HgCu2GeS3Te (space group Cm), (010) facet, 11.9 Å film; DFT-PBEsol; ionisation energy: 5.39 eV
RhLaAsF (space group P4/nmm), (101) facet, 7.3 Å film; DFT-r2SCAN; ionisation energy: 2.90 eV
AgZnPS4 (space group I-4), (100) surface, 5.7 Å film; DFT-PBEsol; ionisation energy: 6.14 eV
HgPF6Br, freestanding sheet; SG4 (remark: doubtful); ionisation energy: 9.79 eV
BeZnS2 (beryllium zinc sulfide) (space group Cm), (11-20) facet, 3.6 Å film; MS1; ionisation energy: 6.77 eV
YAgSe2 (yttrium silver selenide) (space group P-421m), (100) facet, 9.9 Å film; DFT-r2SCAN; ionisation energy: 6.19 eV
MgHgZn2S4 (magnesium mercury zinc sulfide) (space group R3m), (11-20) facet, 3.9 Å film; HSEsol; ionisation energy: 6.87 eV
SrPdF6 (strontium palladium fluoride) (space group R-3m), (11-20) facet, 14.5 Å film; WC; ionisation energy: 8.33 eV
Zn2Cd3S3Te2 (space group I-4m2), (100) facet, 8.4 Å film; DFT-HSE06; ionisation energy: 5.64 eV
BNbO4 (space group F-43m), (110) facet, 13.4 Å film; vdW-DF2; ionisation energy: 6.95 eV
Fr2AgAuCl6 (francium silver gold chloride) (space group I4/mmm), (100) facet, 7.2 Å film; DFT-r2SCAN; ionisation energy: 6.51 eV
Sc4C2SSe (space group P-6m2), (11-20) facet, 8.6 Å film; r²SCAN+SOC; ionisation energy: 4.36 eV